{"formula": "a-HfO₂ (6.7 OH/nm²)", "case": "reaction OH* + Hhfac → hfac* + H2O (Hhfac = hexafluoroacetylacetone (enol)), in-plane cell area 1.19 nm²", "xc": "ωB97M-V//r2SCAN+rVV10", "remark": "not checked against measurements; one patch of a glass that a learned potential made", "ΔE_rxn (separated reactants → separated products, surface annealed) [eV]": -1.10}
{"formula": "CNH₂* dissociation to NH₂* + C* on MnP-type RhSi(011) (Si termination, b < a < c setting)", "xc": "r2SCAN+rVV10//rev-vdW-DF2", "remark": "not checked against measurements", "reaction energy relative to isolated adsorbed species, without coadsorbate interactions [eV]": -0.07}
{"formula": "the reaction SiF3CH3* → SiF2CH3* + F* on Si-terminated C54-TiSi2(111)", "xc": "r2SCAN+rVV10//rev-vdW-DF2", "remark": "not checked against measurements", "reaction energy relative to isolated adsorbed species, without coadsorbate interactions [eV]": 0.32}
{"formula": "scission of chemisorbed SiF into F and Si adatoms on Si-terminated CoSi₂(111)", "xc": "rev-vdW-DF2", "remark": "not checked against measurements", "reaction energy relative to isolated adsorbed species, without coadsorbate interactions [eV]": 0.37}